Relaxed structures from a DFT study of SiH2N(C(CH3)(NCH3))(CH3) adsorbed on Co/Si-terminated CoSi2(110)

They can include metastable forms and reference structures, such as a clean host or a free molecule. Learned potentials proposed many of the starting structures, and made any amorphous part.

A slab (C4Co30H11N2Si61), relaxed in rev-vdW-DF2 with the first 54 atoms held:
108
Lattice="11.3475 0 0 -3.7825 10.6985 0 0 0 25" pbc="T T F"
Co 0 0 6
Si 6.935 0.446 6
Si 9.456 1.337 6
Co 5.043 1.783 6
Si 0.63 2.229 6
Si 3.152 3.12 6
Co -1.261 3.566 6
Si 5.674 4.012 6
Si 8.195 4.904 6
Co 3.783 5.349 6
Si -0.63 5.795 6
Si 1.891 6.687 6
Co -2.522 7.132 6
Si 4.413 7.578 6
Si 6.935 8.47 6
Co 2.522 8.915 6
Si -1.891 9.361 6
Si 0.63 10.253 6
Si 1.261 0.446 7.891
Co 8.195 0.892 7.891
Si 3.783 1.337 7.891
Si 6.304 2.229 7.891
Co 1.891 2.675 7.891
Si 8.826 3.12 7.891
Si 0 4.012 7.891
Co 6.935 4.458 7.891
Si 2.522 4.904 7.891
Si 5.043 5.795 7.891
Co 0.63 6.241 7.891
Si 7.565 6.687 7.891
Si -1.261 7.578 7.891
Co 5.674 8.024 7.891
Si 1.261 8.47 7.891
Si 3.782 9.361 7.891
Co -0.63 9.807 7.891
Si 6.304 10.253 7.891
Co 0 0 9.783
Si 6.935 0.446 9.783
Si 9.456 1.337 9.783
Co 5.043 1.783 9.783
Si 0.63 2.229 9.783
Si 3.152 3.12 9.783
Co -1.261 3.566 9.783
Si 5.674 4.012 9.783
Si 8.195 4.904 9.783
Co 3.783 5.349 9.783
Si -0.63 5.795 9.783
Si 1.891 6.687 9.783
Co -2.522 7.132 9.783
Si 4.413 7.578 9.783
Si 6.935 8.47 9.783
Co 2.522 8.915 9.783
Si -1.891 9.361 9.783
Si 0.63 10.253 9.783
Co 1.91 2.683 11.636
Co 0.59 6.234 11.6
Co 5.688 8.036 11.585
Co -0.6 9.815 11.639
Si 1.276 0.443 11.671
Co 8.198 0.888 11.657
Si 3.78 1.348 11.663
Si 6.302 2.215 11.691
Si -0.017 3.991 11.709
Si 2.473 4.918 11.658
Si 5.024 5.823 11.706
Si 7.564 6.68 11.706
Si -1.271 7.589 11.671
Si 1.27 8.44 11.685
Si 3.78 9.346 11.688
Si 6.336 10.243 11.678
Si 8.851 3.12 11.753
Co 6.916 4.442 11.815
Si 6.889 0.371 13.52
Si 9.452 1.216 13.525
Co 4.995 1.761 13.505
Si 0.717 2.181 13.538
Co 3.559 5.577 13.498
Si -0.667 5.813 13.549
Co -2.506 7.188 13.516
Si 4.578 7.673 13.548
Si 6.913 8.45 13.538
Si -1.83 9.39 13.536
Co -3.726 10.674 13.543
Si 3.127 3.221 13.581
Si 5.471 4.112 13.579
Co 2.548 8.754 13.566
Si 0.687 10.188 13.553
Co -1.159 3.552 13.672
Si 8.249 4.901 13.654
Si 1.56 6.668 13.688
H -0.922 3.796 15.22
N 5.985 4.598 15.186
Si 9.282 2.56 15.473
C 7.412 4.595 15.467
H 4.023 4.901 15.867
N 7.855 3.309 16.039
H 7.494 6.709 16.033
C 5.058 5.117 16.189
H 5.143 6.211 16.303
C 7.845 5.732 16.402
H 8.944 5.761 16.461
H 9.901 1.8 16.596
H 6.021 2.393 16.592
C 7.001 2.659 17.025
H 5.206 4.648 17.175
H 7.479 1.728 17.362
H 7.459 5.582 17.424
H 6.838 3.297 17.912

A slab (C4Co30H11N2Si61), relaxed in rev-vdW-DF2 with the first 54 atoms held:
108
Lattice="11.3475 0 0 -3.7825 10.6985 0 0 0 25" pbc="T T F"
Co 0 0 6
Si 6.935 0.446 6
Si 9.456 1.337 6
Co 5.043 1.783 6
Si 0.63 2.229 6
Si 3.152 3.12 6
Co -1.261 3.566 6
Si 5.674 4.012 6
Si 8.195 4.904 6
Co 3.783 5.349 6
Si -0.63 5.795 6
Si 1.891 6.687 6
Co -2.522 7.132 6
Si 4.413 7.578 6
Si 6.935 8.47 6
Co 2.522 8.915 6
Si -1.891 9.361 6
Si 0.63 10.253 6
Si 1.261 0.446 7.891
Co 8.195 0.892 7.891
Si 3.783 1.337 7.891
Si 6.304 2.229 7.891
Co 1.891 2.675 7.891
Si 8.826 3.12 7.891
Si 0 4.012 7.891
Co 6.935 4.458 7.891
Si 2.522 4.904 7.891
Si 5.043 5.795 7.891
Co 0.63 6.241 7.891
Si 7.565 6.687 7.891
Si -1.261 7.578 7.891
Co 5.674 8.024 7.891
Si 1.261 8.47 7.891
Si 3.782 9.361 7.891
Co -0.63 9.807 7.891
Si 6.304 10.253 7.891
Co 0 0 9.783
Si 6.935 0.446 9.783
Si 9.456 1.337 9.783
Co 5.043 1.783 9.783
Si 0.63 2.229 9.783
Si 3.152 3.12 9.783
Co -1.261 3.566 9.783
Si 5.674 4.012 9.783
Si 8.195 4.904 9.783
Co 3.783 5.349 9.783
Si -0.63 5.795 9.783
Si 1.891 6.687 9.783
Co -2.522 7.132 9.783
Si 4.413 7.578 9.783
Si 6.935 8.47 9.783
Co 2.522 8.915 9.783
Si -1.891 9.361 9.783
Si 0.63 10.253 9.783
Co 8.177 0.885 11.62
Co 1.917 2.68 11.609
Co 0.615 6.257 11.622
Co -0.644 9.797 11.613
Si 1.276 0.459 11.655
Si 3.796 1.323 11.697
Si 6.287 2.221 11.689
Si 8.844 3.097 11.652
Si 0.019 4.017 11.664
Co 6.943 4.463 11.671
Si 2.508 4.914 11.678
Si 5.039 5.792 11.68
Si 7.603 6.688 11.747
Si -1.296 7.576 11.743
Si 1.25 8.479 11.704
Si 3.766 9.37 11.699
Si 6.309 10.266 11.69
Co 5.709 8.03 11.806
Si 4.233 7.531 13.424
Co 0.038 0.102 13.497
Si 6.962 0.461 13.531
Si 9.454 1.365 13.462
Co -1.204 3.554 13.511
Si 5.615 3.981 13.475
Si 8.225 4.799 13.504
Co 3.74 5.326 13.541
Co 5.043 1.75 13.57
Si 0.724 2.301 13.563
Si 3.115 3.082 13.569
Si -0.581 5.787 13.562
Si 1.809 6.668 13.593
Co 2.469 8.945 13.576
Si -1.861 9.442 13.579
Si 0.519 10.232 13.585
Co -2.496 7.195 13.713
Si 7 8.573 13.704
H -2.436 7.449 15.29
Si 8.033 6.017 15.437
N 6.327 8.601 15.508
H 5.161 10.386 15.817
H 6.928 10.586 15.751
C 6.119 9.923 16.109
N 6.414 6.366 16.167
C 5.825 7.568 16.207
H 4.825 4.975 16.415
H 8.737 5.404 16.603
H 6.448 4.351 16.75
C 5.798 5.228 16.865
H 4.105 8.688 16.856
H 3.922 6.928 16.953
C 4.628 7.758 17.096
H 6.19 9.865 17.206
H 5.674 5.439 17.938
H 4.917 7.769 18.16

A slab (C4Co30H11N2Si61), relaxed in rev-vdW-DF2 with the first 54 atoms held:
108
Lattice="11.3475 0 0 -3.7825 10.6985 0 0 0 25" pbc="T T F"
Co 0 0 6
Si 6.935 0.446 6
Si 9.456 1.337 6
Co 5.043 1.783 6
Si 0.63 2.229 6
Si 3.152 3.12 6
Co -1.261 3.566 6
Si 5.674 4.012 6
Si 8.195 4.904 6
Co 3.783 5.349 6
Si -0.63 5.795 6
Si 1.891 6.687 6
Co -2.522 7.132 6
Si 4.413 7.578 6
Si 6.935 8.47 6
Co 2.522 8.915 6
Si -1.891 9.361 6
Si 0.63 10.253 6
Si 1.261 0.446 7.891
Co 8.195 0.892 7.891
Si 3.783 1.337 7.891
Si 6.304 2.229 7.891
Co 1.891 2.675 7.891
Si 8.826 3.12 7.891
Si 0 4.012 7.891
Co 6.935 4.458 7.891
Si 2.522 4.904 7.891
Si 5.043 5.795 7.891
Co 0.63 6.241 7.891
Si 7.565 6.687 7.891
Si -1.261 7.578 7.891
Co 5.674 8.024 7.891
Si 1.261 8.47 7.891
Si 3.782 9.361 7.891
Co -0.63 9.807 7.891
Si 6.304 10.253 7.891
Co 0 0 9.783
Si 6.935 0.446 9.783
Si 9.456 1.337 9.783
Co 5.043 1.783 9.783
Si 0.63 2.229 9.783
Si 3.152 3.12 9.783
Co -1.261 3.566 9.783
Si 5.674 4.012 9.783
Si 8.195 4.904 9.783
Co 3.783 5.349 9.783
Si -0.63 5.795 9.783
Si 1.891 6.687 9.783
Co -2.522 7.132 9.783
Si 4.413 7.578 9.783
Si 6.935 8.47 9.783
Co 2.522 8.915 9.783
Si -1.891 9.361 9.783
Si 0.63 10.253 9.783
Co 8.179 0.898 11.637
Co 1.855 2.624 11.614
Co 6.948 4.471 11.595
Co 0.671 6.234 11.634
Si -1.201 7.59 11.612
Si 1.231 8.48 11.645
Co -0.653 9.847 11.634
Si 3.781 1.374 11.699
Si 6.286 2.263 11.688
Si 8.833 3.14 11.671
Si 0 3.998 11.687
Si 2.527 4.846 11.681
Si 5.052 5.781 11.723
Si 7.61 6.676 11.691
Si 3.772 9.352 11.711
Si 6.29 10.265 11.725
Si 1.179 0.411 11.768
Co 5.678 8.021 11.774
Si 6.814 0.5 13.479
Si 9.346 1.364 13.535
Co -1.242 3.544 13.538
Si 8.239 4.894 13.507
Co 3.814 5.108 13.537
Co -2.283 7.088 13.469
Si 7.082 8.301 13.546
Co 2.384 8.938 13.489
Co 4.971 1.983 13.574
Si 0.623 2.197 13.591
Si 5.908 4.109 13.613
Si -0.452 5.72 13.608
Si 1.956 6.591 13.589
Si 4.282 7.529 13.585
Si -1.86 9.354 13.556
Si 0.577 10.382 13.579
Si 2.901 3 13.651
Co 7.517 10.61 13.725
N 6.523 7.695 15.094
H 7.589 10.392 15.33
C 5.123 7.909 15.395
Si 5.933 10.647 15.412
H 8.467 7.582 15.887
H 2.829 9.328 15.914
N 4.957 9.279 15.896
H 4.859 5.872 16.049
C 7.423 7.462 16.222
H 3.477 6.912 16.446
C 4.573 6.88 16.388
H 9.681 0.854 16.597
H 7.319 6.436 16.614
C 3.697 9.579 16.567
H 3.626 10.654 16.787
H 7.24 8.178 17.044
H 4.982 7.044 17.399
H 3.593 9.019 17.509

A slab (C4Co30H11N2Si61), relaxed in rev-vdW-DF2 with the first 54 atoms held:
108
Lattice="11.3475 0 0 -3.7825 10.6985 0 0 0 25" pbc="T T F"
Co 0 0 6
Si 6.935 0.446 6
Si 9.456 1.337 6
Co 5.043 1.783 6
Si 0.63 2.229 6
Si 3.152 3.12 6
Co -1.261 3.566 6
Si 5.674 4.012 6
Si 8.195 4.904 6
Co 3.783 5.349 6
Si -0.63 5.795 6
Si 1.891 6.687 6
Co -2.522 7.132 6
Si 4.413 7.578 6
Si 6.935 8.47 6
Co 2.522 8.915 6
Si -1.891 9.361 6
Si 0.63 10.253 6
Si 1.261 0.446 7.891
Co 8.195 0.892 7.891
Si 3.783 1.337 7.891
Si 6.304 2.229 7.891
Co 1.891 2.675 7.891
Si 8.826 3.12 7.891
Si 0 4.012 7.891
Co 6.935 4.458 7.891
Si 2.522 4.904 7.891
Si 5.043 5.795 7.891
Co 0.63 6.241 7.891
Si 7.565 6.687 7.891
Si -1.261 7.578 7.891
Co 5.674 8.024 7.891
Si 1.261 8.47 7.891
Si 3.782 9.361 7.891
Co -0.63 9.807 7.891
Si 6.304 10.253 7.891
Co 0 0 9.783
Si 6.935 0.446 9.783
Si 9.456 1.337 9.783
Co 5.043 1.783 9.783
Si 0.63 2.229 9.783
Si 3.152 3.12 9.783
Co -1.261 3.566 9.783
Si 5.674 4.012 9.783
Si 8.195 4.904 9.783
Co 3.783 5.349 9.783
Si -0.63 5.795 9.783
Si 1.891 6.687 9.783
Co -2.522 7.132 9.783
Si 4.413 7.578 9.783
Si 6.935 8.47 9.783
Co 2.522 8.915 9.783
Si -1.891 9.361 9.783
Si 0.63 10.253 9.783
Co 8.203 0.906 11.616
Co 1.907 2.659 11.617
Co 0.635 6.261 11.611
Co -0.655 9.79 11.596
Si 1.247 0.448 11.683
Si 3.786 1.304 11.695
Si 6.293 2.189 11.702
Si 8.855 3.113 11.669
Si 0.022 4.013 11.674
Co 6.91 4.447 11.704
Si 2.499 4.892 11.669
Si 5.016 5.79 11.697
Si 7.58 6.685 11.716
Si -1.291 7.557 11.73
Si 1.246 8.492 11.692
Si 3.758 9.393 11.703
Si 6.29 10.277 11.656
Co 5.689 8.024 11.816
Si 8.316 4.869 13.416
Co -1.206 3.572 13.533
Si 5.516 3.897 13.455
Co 3.702 5.319 13.532
Si -0.554 5.81 13.536
Si 4.195 7.566 13.463
Si -1.866 9.388 13.513
Si 7.073 0.506 13.587
Si 9.45 1.363 13.555
Co 5.045 1.652 13.576
Si 0.689 2.222 13.576
Si 3.099 3.034 13.592
Si 1.813 6.727 13.587
Si 7.022 8.526 13.583
Co 2.435 9.026 13.573
Si 0.419 10.184 13.619
Co 7.529 10.687 13.562
Co 8.84 7.077 13.679
H 5.995 6.092 15.012
N 7.479 7.585 15.183
Si 6.932 10.466 15.693
C 6.608 6.558 15.791
C 8.384 8.135 16.111
H 5.713 9.698 16.129
H 7.203 5.77 16.278
H -2.016 6.226 16.415
H 5.939 7.03 16.531
N -3.084 9.409 16.451
H 10.798 0.936 16.631
H -0.969 7.617 16.728
H -1.052 9.958 16.691
C -1.997 7.239 16.83
C -2.013 10.045 17.225
H 1.532 0.409 17.345
H -2.234 7.203 17.908
H -1.919 9.586 18.22

A slab (C4Co30H11N2Si61), relaxed in rev-vdW-DF2 with the first 54 atoms held:
108
Lattice="11.3475 0 0 -3.7825 10.6985 0 0 0 25" pbc="T T F"
Co 0 0 6
Si 6.935 0.446 6
Si 9.456 1.337 6
Co 5.043 1.783 6
Si 0.63 2.229 6
Si 3.152 3.12 6
Co -1.261 3.566 6
Si 5.674 4.012 6
Si 8.195 4.904 6
Co 3.783 5.349 6
Si -0.63 5.795 6
Si 1.891 6.687 6
Co -2.522 7.132 6
Si 4.413 7.578 6
Si 6.935 8.47 6
Co 2.522 8.915 6
Si -1.891 9.361 6
Si 0.63 10.253 6
Si 1.261 0.446 7.891
Co 8.195 0.892 7.891
Si 3.783 1.337 7.891
Si 6.304 2.229 7.891
Co 1.891 2.675 7.891
Si 8.826 3.12 7.891
Si 0 4.012 7.891
Co 6.935 4.458 7.891
Si 2.522 4.904 7.891
Si 5.043 5.795 7.891
Co 0.63 6.241 7.891
Si 7.565 6.687 7.891
Si -1.261 7.578 7.891
Co 5.674 8.024 7.891
Si 1.261 8.47 7.891
Si 3.782 9.361 7.891
Co -0.63 9.807 7.891
Si 6.304 10.253 7.891
Co 0 0 9.783
Si 6.935 0.446 9.783
Si 9.456 1.337 9.783
Co 5.043 1.783 9.783
Si 0.63 2.229 9.783
Si 3.152 3.12 9.783
Co -1.261 3.566 9.783
Si 5.674 4.012 9.783
Si 8.195 4.904 9.783
Co 3.783 5.349 9.783
Si -0.63 5.795 9.783
Si 1.891 6.687 9.783
Co -2.522 7.132 9.783
Si 4.413 7.578 9.783
Si 6.935 8.47 9.783
Co 2.522 8.915 9.783
Si -1.891 9.361 9.783
Si 0.63 10.253 9.783
Co 1.896 2.668 11.629
Co 6.944 4.459 11.637
Co 0.633 6.254 11.613
Co 5.658 8.009 11.625
Co -0.599 9.819 11.614
Si 1.272 0.435 11.677
Si 3.805 1.4 11.707
Si 6.278 2.237 11.723
Si 8.831 3.133 11.688
Si 0.016 4.025 11.673
Si 2.527 4.907 11.682
Si 5.017 5.794 11.682
Si 7.579 6.707 11.707
Si -1.266 7.585 11.695
Si 1.296 8.464 11.713
Si 3.765 9.307 11.709
Si 6.322 10.214 11.688
Co 8.148 0.869 11.811
Si 9.668 1.365 13.394
Si 0.551 10.305 13.44
Co -1.211 3.595 13.526
Si 5.662 4.095 13.476
Si 8.23 4.938 13.518
Si 6.841 0.365 13.582
Si 0.703 2.232 13.597
Si 3.084 3.102 13.559
Co 3.761 5.338 13.559
Si -0.573 5.852 13.58
Si 1.827 6.601 13.58
Co -2.516 7.184 13.579
Si 4.447 7.561 13.572
Si 6.848 8.429 13.574
Si -1.774 9.379 13.566
Co -3.715 10.64 13.556
Co 2.506 8.884 13.712
Co 5.022 1.842 13.76
N 6.463 1.309 15.151
H 2.795 8.852 15.301
H 8.474 1.915 15.415
Si 1.136 9.167 15.432
C 5.214 1.235 15.827
H 7.315 3.18 15.829
C 7.491 2.095 15.867
N 4.778 0 16.343
H 5.253 3.359 16.269
H 0.534 8.156 16.339
H 2.704 0.5 16.503
C 4.864 2.43 16.697
H 3.778 2.545 16.777
H 7.524 1.752 16.914
C 3.518 0.055 17.106
H -0.563 9.734 17.377
H 5.277 2.308 17.717
H 3.641 0.63 18.033
